r2SCAN+rVV10 run on polar Pca2_1 Hf0.5Zr0.5O2(001) slab between the O faces of two RuO2(100) electrodes shorted together, 8 cation planes thick, ordered alloy, rutile RuO2 strained to fit the film, abrupt single-domain model, polarization counted from cubic fluorite, with 1/2 O added and 1/2 H added for each outermost cation at its top interface, polarized away from the top interface (remark: not checked against measurements; an energy is sensitive to spin; the film became distorted at an interface; the reference film became distorted at an interface; includes any change in the interface's reconstruction) finished: uncorrected OH incorporation energy at the interface, relative to the stoichiometric interface and to O2 and H2 at 0 K = -0.81 eV per OH added
PBEsol with a finer k-mesh on r2SCAN+rVV10 geometries run on Rh(111)/Pca2_1-Hf0.5Zr0.5O2(111)/Rh(111) junction in short circuit, 6 cation planes thick, ordered alloy, fcc Rh strained to fit the film, abrupt single-domain model, polarization counted from cubic fluorite, with 1/2 O added and 1/2 H added for each outermost cation at its top interface, polarized toward the top interface (remark: not checked against measurements; includes any change in the interface's reconstruction) finished: uncorrected OH incorporation energy at the interface, relative to the stoichiometric interface and to O2 and H2 at 0 K = -2.77 eV per OH added